Computed values

We ran r2SCAN+rVV10 on a neutral B antisite on the Ni site in B2Cr2Ni (P4/mbm) (40-atom supercell) and found that its density of states within about 0.4 eV of the Fermi level is 0.674 states/eV per atom. We ran GGA-PBEsol on a neutral C-on-N antisite in Nb3CN2 (Immm) (30-atom cell) and found that its density of states within about 0.4 eV of the Fermi level is 0.400 states/eV per atom. When Pb at the Al position (site 4 of 7) in Al4W (Cm) (site fraction 1/24) is calculated with r²SCAN, the density of states within about 0.4 eV of the Fermi level is 0.239 states/eV per atom. When Fe at the Ni position in Al6CoNi (P-6m2) (site fraction 1/4) is calculated with revTPSS, the density of states within about 0.4 eV of the Fermi level is 0.294 states/eV per atom. When AsGe3V12 (Fm-3) is calculated with rMS-RPBEl, the density of states within about 0.4 eV of the Fermi level is 1.137 states/eV per atom. We ran HSE on As at the Al position (site 2 of 2) in D022 tantalum trialuminide (I4/mmm) (site fraction 1/27) and found that its density of states within about 0.4 eV of the Fermi level is 0.203 states/eV per atom. When PS2 (P-3m1) is calculated with r2SCAN+D3(BJ), the density of states within about 0.4 eV of the Fermi level is 0.342 states/eV per atom. We ran TASK on a neutral missing Ni atom (10-fold site) in AlAsNi5 (P4/mmm) (28-atom supercell) and found that its density of states within about 0.4 eV of the Fermi level is 0.367 states/eV per atom. When GeHf4Sn (P4/mcc) is calculated with HSEsol, the density of states within about 0.4 eV of the Fermi level is 0.330 states/eV per atom. When O at the N position in B2LaNRh2 (I4/mmm) (site fraction 1/5) is calculated with GGA-PBEsol, the density of states within about 0.4 eV of the Fermi level is 0.191 states/eV per atom. When Nb7Pt (R-3m) is calculated with r2SCAN-L, the density of states within about 0.4 eV of the Fermi level is 0.844 states/eV per atom. We ran GGA-PBEsol on a neutral Ir antisite on the Y site in IrSiY (Pnma) (24-atom supercell) and found that its density of states within about 0.4 eV of the Fermi level is 0.390 states/eV per atom. We ran mBEEF on a neutral missing La atom in Ge3Ir4La2Zn (P-4m2) (30-atom supercell) and found that its density of states within about 0.4 eV of the Fermi level is 0.485 states/eV per atom. When Sb substituting for Si in Zr5Si3 (P-31m) (1 in 18) is calculated with AM05, the density of states within about 0.4 eV of the Fermi level is 0.552 states/eV per atom. We ran r2SCAN+rVV10 on a neutral Ni antisite on the Ge site (site 2 of 3) in Ge2NiSr (P2/m) (32-atom supercell) and found that its density of states within about 0.4 eV of the Fermi level is 0.471 states/eV per atom. We ran HSE on FeIr3AgRh11 (P4/mmm) and found that its density of states within about 0.4 eV of the Fermi level is 0.786 states/eV per atom, its spin polarisation near the Fermi level is -1.88 % and its largest spin moment on one atom is 3.685 μB. We ran LAK on Zr substituting for Sr in SrAg5 (F-43m) (1 in 4) and found that its density of states within about 0.4 eV of the Fermi level is 0.441 states/eV per atom. We ran rMS-RPBEl on Ge at the Si position (site 2 of 3) in Ir3RuSi4Y2 (P-4m2) (site fraction 1/16) and found that its density of states within about 0.4 eV of the Fermi level is 0.484 states/eV per atom. When AgPt4 (C2/m) is calculated with r2SCAN+SOC, the density of states within about 0.4 eV of the Fermi level is 1.070 states/eV per atom. We ran WC on Al5Fe (I4/mcm) and found that its density of states within about 0.4 eV of the Fermi level is 0.608 states/eV per atom. When a neutral missing Se atom (next to 1 Ca and 5 La) in CaLa3Se4 (Cmmm) (32-atom supercell) is calculated with GGA-PBEsol, the density of states within about 0.4 eV of the Fermi level is 0.551 states/eV per atom. When a neutral Ni antisite on the Nb site in AuNb6Ni (Pm-3) (32-atom supercell) is calculated with GGA-PBEsol, the density of states within about 0.4 eV of the Fermi level is 1.109 states/eV per atom. We ran GGA-PBEsol on Gd substituting for La (14-fold site) in La3Ir2 (R-3) (1 in 18) and found that its density of states within about 0.4 eV of the Fermi level is 0.802 states/eV per atom, its spin polarisation near the Fermi level is -0.75 %, its net spin moment of the cell is 7.135 μB and its largest spin moment on one atom is 6.995 μB. We ran GGA-PBEsol on Ga2NbV2 (C2/m) and found that its density of states within about 0.4 eV of the Fermi level is 0.680 states/eV per atom.